[PBEsol ΔSCF on r2SCAN+rVV10 geometries] clean Rh(111) surface, surface Rh atom (bonded to 9 Rh, and to N of the adsorbate; 0.1 Å above the adsorbate-free surface's top heavy atom; one of 4 alike) beside reacted Sn(NMe2)4 (split into C6H18N3Sn (on Rh) and C2H6N (on Rh)), coverage 1.01 per nm² (remark: its lab check passed, but had no case like this; other products may be lower): core-level Rh 3d5/2 binding energy (from the Fermi level, calibrated to one measured line) = 307.07 eV, core-level Rh 3d5/2 binding-energy shift (relative to the substrate's own line) = -0.15 eV